First-principles data

[one-shot HSE06 on r²SCAN+rVV10 orbitals and geometries] Pca2_1 Hf0.5Zr0.5O2 (100) slab in vacuum (6 cation layers), polar axis c, Hf and Zr in alternate planes, 1×2 cell, bare, doped with 1 N for O and 1 F for O per 51 Å² cell, dopants in the second cation layer at the face with the lower vacuum level before doping (remark: the same calculation in r2SCAN+rVV10 missed its lab check; the doped film is only metastable; the doped film is only metastable with the dopants in the middle): segregation energy (mid-slab reference, negative values favourable) = -0.082 eV per N